Computed values

Ru (10-12) grain boundary with S at interstitial site 1 and O at interstitial site 3 by PET-MAD (a learned potential) => segregation energy normalized by the number of defects -1.35 eV, excess volume 1.19 Å
O-doped Mo Σ9(114) grain boundary (interstitial site 3 + open substitutional site) by PET-MAD (a learned potential) => segregation energy normalized by the number of defects -1.78 eV, excess volume 1.20 Å
(10-11) grain boundary in Ru with a vacancy at the loose site in a 2-fold supercell by r²SCAN (our DFT code, relaxing) => segregation energy normalized by the number of defects 0.16 eV, grain boundary formation energy 2.42 J/m^2, excess volume 0.540 Å, area-specific resistance 0.6614 fΩ m²
O-doped Ru (10-13) GB (interstitial positions 1 and 2 plus the small-volume substitutional position) by r²SCAN => segregation energy normalized by the number of defects -1.38 eV, grain boundary formation energy -2.18 J/m^2, excess volume 1.24 Å, area-specific resistance 1.243 fΩ m²
Σ19(331) grain boundary in Cu with substitutional Si at the loose site (2-fold supercell) by PET-MAD (a learned potential) => segregation energy normalized by the number of defects -0.0375 eV, grain boundary formation energy 0.891 J/m^2, excess volume 0.691 Å
Cu Σ5(210) grain boundary with S at interstitial site 1 by LDA (Quantum ESPRESSO, on a learned potential's structure) => segregation energy normalized by the number of defects -1.12 eV, grain boundary formation energy -0.192 J/m^2
Ru (10-11) GB with interstitial C (site 1, 3× supercell) by PET-MAD (a learned potential) => segregation energy normalized by the number of defects -0.316 eV, grain boundary formation energy 0.27 J/m^2, excess volume 0.175 Å
Σ3(111) twin boundary in Cu with H occupying interstitial position 2 by PET-MAD (a learned potential) => segregation energy normalized by the number of defects 0.0464 eV, grain boundary formation energy 0.161 J/m^2, excess volume 0.586 Å
Σ5 twist (100) grain boundary in Co with S in hole 1 and B in hole 2 and B in hole 3 by PET-OMATPES (a learned potential) => segregation energy normalized by the number of defects -1.50 eV, grain boundary formation energy -1.10 J/m^2, excess volume 0.696 Å
Σ3 twist (110) grain boundary in Mo with C in hole 2 and its tight atom taken out by PET-MAD (a learned potential) => segregation energy normalized by the number of defects -0.564 eV, excess volume 0.597 Å
Σ5(310) grain boundary in Co with B at interstitial site 1 and H at interstitial site 3 by PET-OMATPES (a learned potential) => segregation energy normalized by the number of defects -1.29 eV, grain boundary formation energy -0.672 J/m^2, excess volume 0.347 Å
Cu Σ13(510) GB with interstitial C at site 1 and substitutional C at the large-volume site by PET-MAD (a learned potential, grain ang: 16, relaxed ang: 12) => segregation energy normalized by the number of defects -0.953 eV, grain boundary formation energy -0.00827 J/m^2, excess volume 0.804 Å
Σ5(310) W GB co-doped with Cl (interstitial position 1) and S (open substitutional position) in a cell 2 times the base size by PET-MAD (a learned potential, grain ang: 15, relaxed ang: 11) => segregation energy normalized by the number of defects -2.38 eV, excess volume 1.16 Å
Σ3(111) twin boundary in Ir with O occupying interstitial position 2 by PET-MAD (a learned potential) => segregation energy normalized by the number of defects -1.57 eV, grain boundary formation energy -3.87 J/m^2, excess volume 1.24 Å
2-fold supercell of the Σ5(210) boundary in Cu with O segregated interstitially at positions 1 and 2 by r²SCAN (VASP, on a learned potential's structure, mesh ang: 24) => segregation energy normalized by the number of defects -1.14 eV, grain boundary formation energy -0.253 J/m^2
Σ27(115) grain boundary in Cu, second form, with C in hole 1 and S for its roomy atom and its tight atom taken out by r²SCAN (our DFT code, relaxing) => segregation energy normalized by the number of defects -0.507 eV, grain boundary formation energy 0.465 J/m^2, excess volume 1.62 Å, area-specific resistance 0.9291 fΩ m²
Rh Σ5(210) grain boundary with B at interstitial site 1 by r²SCAN => segregation energy normalized by the number of defects -1.13 eV, grain boundary formation energy 0.356 J/m^2, excess volume 0.542 Å, area-specific resistance 0.3778 fΩ m²
Ru (11-23) grain boundary with S at interstitial site 1 and C at interstitial site 2 by r²SCAN (VASP, on a learned potential's structure, coarse mesh) => segregation energy normalized by the number of defects -1.55 eV, grain boundary formation energy 0.109 J/m^2
Cu Σ3(111) grain boundary with a vacancy at the loose site (2-fold supercell) by PET-MAD (a learned potential) => segregation energy normalized by the number of defects -0.141 eV, grain boundary formation energy 1.54 J/m^2, excess volume 0.657 Å
a Σ3(112) grain boundary in W with P in hole 1 and S for its roomy atom, in a 3-fold cell by PET-MAD (a learned potential) => segregation energy normalized by the number of defects -1.28 eV, excess volume 0.750 Å
a Σ11(113) grain boundary in Ir with H in hole 1 and H in hole 2 by PET-MAD (a learned potential) => segregation energy normalized by the number of defects -0.328 eV, grain boundary formation energy -0.4 J/m^2, excess volume 0.531 Å
Σ3(112) grain boundary in Mo with C at interstitial site 2 and substitutional S at the tight site, in a 2-fold supercell by PET-MAD (a learned potential, grain ang: 18, relaxed ang: 13) => segregation energy normalized by the number of defects -0.598 eV, grain boundary formation energy -0.195 J/m^2, excess volume 0.757 Å
a Σ9(221) grain boundary in Rh with Cl in hole 1 and P in hole 2 by PET-MAD (a learned potential) => segregation energy normalized by the number of defects -1.62 eV, excess volume 1.42 Å
a (11-23) grain boundary in Ru with S in hole 2 and S for its tight atom by PET-MAD (a learned potential) => segregation energy normalized by the number of defects -0.947 eV, grain boundary formation energy 0.526 J/m^2, excess volume 1.05 Å
(110) twist boundary (Σ = 3) of molybdenum with the spacious and the compact Mo site each occupied by S by PET-MAD (a learned potential, grain ang: 16, relaxed ang: 11) => segregation energy normalized by the number of defects -1.33 eV, grain boundary formation energy -1.37 J/m^2, excess volume 1.08 Å
Cu Σ5(310) grain boundary with P at interstitial site 1 by PET-MAD (a learned potential) => segregation energy normalized by the number of defects -0.636 eV, excess volume 0.800 Å
Σ3(112) GB in Mo with a vacancy at its large-volume site by PET-MAD (a learned potential) => segregation energy normalized by the number of defects -2.65 eV, excess volume 0.0189 Å
Ir Σ13(134) GB with interstitial Si (site 3) and substitutional Cl (expanded site) by PET-MAD (a learned potential) => segregation energy normalized by the number of defects -1.94 eV, grain boundary formation energy 0.0478 J/m^2, excess volume 1.10 Å
Σ3(111) twin boundary in Rh with H occupying interstitial position 1 by PET-MAD (a learned potential) => segregation energy normalized by the number of defects -0.0287 eV, grain boundary formation energy -0.0259 J/m^2, excess volume 0.258 Å
Σ13(320) boundary in rhodium with one sulfur atom in interstice 1, another replacing the host atom at the tight site and silicon replacing the host atom at the loose site by r²SCAN (VASP, on a learned potential's structure, mesh ang: 32) => segregation energy normalized by the number of defects -1.12 eV, grain boundary formation energy -0.507 J/m^2
Σ17(410) grain boundary in Mo with O in hole 3 and C for its roomy atom and O for its tight atom by PET-MAD (a learned potential) => segregation energy normalized by the number of defects -1.44 eV, excess volume 1.06 Å
Σ5(310) grain boundary in Co, second form, with B in hole 1 and B in hole 3 by PET-OMATPES (a learned potential) => segregation energy normalized by the number of defects -1.55 eV, grain boundary formation energy -0.776 J/m^2, excess volume 0.790 Å